First-principles data

V_Si near the interface of SiO2 on polar 4H-SiC surfaces (interface model 3), distance 3.2 Å into the 4H-SiC layer from interface 1, 4H-SiC Si-face (0001) / SiO2, site with 4 bonds to C; HISS (remark: one site in one model; the defect moves or rebonds away from this site; a broken-symmetry spin state; the same calculation in HSE06 missed its lab check); Fermi level above the 4H-SiC VBM at which charge states +1 and 0 have equal formation energy: 2.11 eV; Fermi level above the 4H-SiC VBM at which charge states 0 and -1 have equal formation energy: 1.80 eV